Simulation summary

baddeleyite-type HfO₂, (In_Hf–Vac_O) defect complex, charge -2, spin 1/2, on the O site with 3 Hf at a mean 2.08 Å, about C1 symmetry, nucleus: Hf with 7 O at 2.05 to 2.23 Å, 3.42 Å from the atom with the most spin | HSE06 hybrid DFT (remark: hardly checked against measurements for such a metal; the orbital term is left out, and may be large; the isotropic part lacks core polarization) | smallest-magnitude principal value of the ¹⁷⁷Hf hyperfine tensor: 20.6 MHz | intermediate-magnitude principal value of the ¹⁷⁷Hf hyperfine tensor: 22.3 MHz | ¹⁷⁷Hf principal hyperfine coupling constant (largest in magnitude): 22.9 MHz